Simulation summary

Task: estimate the HSE12s+SOC result for the (010) surface of BaPtAuBiSb [P21/m] (9.6 Å film).
Answer: density of states within about 0.2 eV of the Fermi level 0.348 states/eV per atom

Q: What does DFT-r2SCAN give for the (1 1 0) surface of MgPd<sub>2</sub>Ga [Fm-3m] (8.7 Å thick layer)?
A: The density of states within about 0.2 eV of the Fermi level is 0.408 states/eV per atom.

Q: What does DFT-r2SCAN give for the (1 0 1) surface of Hf<sub>2</sub>Ti<sub>4</sub>In<sub>2</sub>C [I4/mmm] (9.8 Å thick layer)?
A: The density of states within about 0.2 eV of the Fermi level is 1.135 states/eV per atom.

Q: What does DFT-r2SCAN give for Ti2Ni [I4/mcm]?
A: The density of states within about 0.2 eV of the Fermi level is 1.342 states/eV per atom.

Q: What does DFT-PBEsol give for the (0 0 1) surface of Ti<sub>6</sub>MoCo<sub>5</sub> [Immm] (6.3 Å thick layer) (remark: doubtful)?
A: The density of states within about 0.2 eV of the Fermi level is 0.764 states/eV per atom.

Task: estimate the DFT-PBEsol result for a (10-11)-oriented film of PtAg<sub>2</sub> (slab thickness ca. 11 Å, Miller indices {511} in the underlying cubic lattice, Pd substitution at the outermost Ag positions).
Answer: density of states within about 0.2 eV of the Fermi level 0.545 states/eV per atom

Task: estimate the BEEF-vdW result for a (100) film of V4N3 (about 8 Å thick, with Nb for the outermost V).
Answer: density of states within about 0.2 eV of the Fermi level 0.699 states/eV per atom

Q: What does HSE12s give for the (001) surface of BaMgAg [Pnma] (17.9 Å film) (remark: doubtful)?
A: The density of states within about 0.2 eV of the Fermi level is 0.651 states/eV per atom.

Task: estimate the SCAN+rVV10 result for a (0001)-oriented film of Co<sub>2</sub>AlGe<sub>2</sub> (with a thickness of about 9 Å, orientation given in the ordered crystal's own axes).
Answer: density of states within about 0.2 eV of the Fermi level 0.388 states/eV per atom

Task: estimate the DFT-HSE06 result for the (10-10) surface of MgZrAl [P-62m] (13.6 Å thick layer).
Answer: density of states within about 0.2 eV of the Fermi level 0.665 states/eV per atom

Task: estimate the HISS result for the (0 0 1) surface of ZrPtSi<sub>2</sub> [Cmcm] (5.9 Å thick layer).
Answer: density of states within about 0.2 eV of the Fermi level 0.539 states/eV per atom

Task: estimate the rVV10 result for a sheet of MoReS3Te [Pmn21] (4 layers) (remark: doubtful: the differences between the cells may be largely numerical noise or rounding).
Answer: density of states within about 0.2 eV of the Fermi level 0.647 states/eV per atom

Task: estimate the DFT-r2SCAN result for the (10-10) surface of BaPt<sub>3</sub> [R-3m] (6.6 Å thick layer).
Answer: density of states within about 0.2 eV of the Fermi level 0.621 states/eV per atom

Task: estimate the DFT-HSE06 result for the (0 1 0) surface of Sc<sub>6</sub>PAs<sub>5</sub> [C2/m] (11.4 Å thick layer).
Answer: density of states within about 0.2 eV of the Fermi level 0.128 states/eV per atom

Q: What does r²SCAN+SOC give for the (110) surface of TaNb2Al [P4/mmm] (4.8 Å film)?
A: The density of states within about 0.2 eV of the Fermi level is 1.215 states/eV per atom.

Q: What does DFT-r2SCAN give for Sc<sub>4</sub>Ru<sub>3</sub>Ga [R-3m]?
A: The density of states within about 0.2 eV of the Fermi level is 0.478 states/eV per atom.

Q: What does DFT-HSE06 give for the (100) surface of Ca2Pt2Pd2P3 [I-4m2] (8.2 Å film)?
A: The density of states within about 0.2 eV of the Fermi level is 0.370 states/eV per atom.

Task: estimate the DFT-r2SCAN result for the (0 0 1) surface of Zr<sub>6</sub>NO<sub>2</sub> [Pnnm] (14.6 Å thick layer).
Answer: density of states within about 0.2 eV of the Fermi level 0.577 states/eV per atom

Task: estimate the DFT-r2SCAN result for a (0001) film of CrPd3Cu3 (about 11 Å thick (on the ordered crystal's own axes), with Ti for the outermost Cr).
Answer: density of states within about 0.2 eV of the Fermi level 0.562 states/eV per atom, spin polarisation near the Fermi level 4.63 % and largest spin moment on one atom 3.447 μB

Task: estimate the DFT-r2SCAN result for the (0 0 1) surface of Mn<sub>2</sub>Ge [I4/mmm] (12.3 Å thick layer) (remark: doubtful).
Answer: density of states within about 0.2 eV of the Fermi level 0.502 states/eV per atom and spin polarisation near the Fermi level -44.30 %

Q: What does HSE12 give for the (1 1 0) surface of Mg<sub>4</sub>Ga<sub>2</sub>N [I4<sub>1</sub>/amd] (4.5 Å thick layer) (remark: doubtful)?
A: The density of states within about 0.2 eV of the Fermi level is 0.115 states/eV per atom.

Task: estimate the optB86b-vdW result for UCoP<sub>2</sub> [P4/nmm].
Answer: density of states within about 0.2 eV of the Fermi level 1.587 states/eV per atom, spin polarisation near the Fermi level 39.65 % and largest spin moment on one atom 1.023 μB

Q: What does DFT-r2SCAN give for the (1 1 0) surface of WRu<sub>3</sub>CoSi<sub>5</sub> [P4mm] (4.1 Å thick layer)?
A: The density of states within about 0.2 eV of the Fermi level is 0.605 states/eV per atom.

Task: estimate the DFT-PBEsol result for the (11-20) surface of CaZnGe [P-6m2] (8.4 Å thick layer).
Answer: density of states within about 0.2 eV of the Fermi level 0.217 states/eV per atom